Task: estimate the DFT-HSE06 result for N-on-O substitutional defect near the amorphous Al<sub>2</sub>O<sub>3</sub>/amorphous InGaZnO<sub>4</sub> heterointerface (distance to interface 2 = 6.6 Å, in a-InGaZnO<sub>4</sub>, nearest neighbors 2 × Ga, 1 × In, 1 × Zn) (remark: one site in one model; a metastable level; includes a wider rearrangement of the stack; this method missed its lab check; includes rebonding).
Answer: energy of the vertical 0 → -1 charge transition level measured from the valence band edge of amorphous InGaZnO<sub>4</sub> 3.21 eV, relaxation energy after the vertical transition from charge 0 to -1 2.20 eV and mass-weighted displacement ΔQ between charge states 0 and -1 21.9 amu^½ Å